Calculated properties

amorphous InGaZnO4 of low density (5.53 g/cm³), In atom (bonded to 6 O at 2.05 to 2.37 Å), defect-free, quenched sample 7 by LAK on r²SCAN geometries (remark: such values missed their lab check, which had only other elements; a learned potential made the glass) => quadrupole coupling C_Q of ¹¹⁵In 242 MHz
monoclinic HfO2 [P21/c], Au on Hf's site, net spin 1 μB at charge -2 and 0 μB at charge -3 by hybrid DFT (HSE06) (remark: it has rearranged away from the named sites; one vibration describes it poorly; such values missed their lab check) => Huang Rhys factor (charge -2, from the geometry of charge -3) 97, effective phonon energy (charge -2, along the -2/-3 configuration coordinate) 20 meV, Huang Rhys factor (charge -3, from the geometry of charge -2) 82, effective phonon energy (charge -3, along the -2/-3 configuration coordinate) 17 meV, emission width at 0 K (electron capture at charge -2) 0.38 eV
Zr(OiPr)4 adsorbed on α-cristobalite SiO2(101) with 4.9 single silanols per nm², coverage 0.61 per nm², reacted: ZrC12H29O4 (with H from the surface, on O) by HSE06-D3//r²SCAN+rVV10 (remark: the same calculation in r2SCAN+rVV10 missed its lab check; counts from the monomer, though the vapour can be largely dimers; other products may be lower) => reactive adsorption energy from the gas (negative if exothermic) -2.00 eV
reaction RuO(dmpd)* → RuO* + dmpd* on Ru(0001), dmpd: 2,4-dimethylpentadienyl by optB88-vdW//rev-vdW-DF2 (remark: the same calculation in rev-vdW-DF2 missed its lab check; the barrier may be far too high, as the path may not begin at the reactant's lowest pose; an earlier saddle may be higher) => activation barrier from the adsorbed reactant 1.03 eV
Si(100)-(2×1) with two H atoms per dimer, one at each end, Cl atom (in Cl3Sn; bonded to Sn; one of 3 alike) of reacted SnCl4 (split into Cl3Sn (on Si) and Cl (on Si)), coverage 0.85 per nm² by r²SCAN ΔSCF on r²SCAN+rVV10 geometries (remark: not checked against measurements; other products may be lower) => core-level Cl 2p3/2 binding-energy shift (relative to Cl bonded to Sn in gaseous SnCl4) -2.93 eV, initial-state part of the Cl 2p3/2 shift (relative to Cl bonded to Sn in gaseous SnCl4) -1.29 eV, final-state (screening) part of the Cl 2p3/2 shift (relative to Cl bonded to Sn in gaseous SnCl4) -1.64 eV
the reaction CHCCHC* + O* → CCHCC* + OH* on Ir(211) by RPBE//rev-vdW-DF2 (remark: not checked against measurements) => reaction energy (each species adsorbed separately) 0.46 eV
atomic Al on Mo(110) by RPBE//rev-vdW-DF2 (remark: the same calculation in rev-vdW-DF2 missed its lab check) => formation energy (against Al(s)) -0.36 eV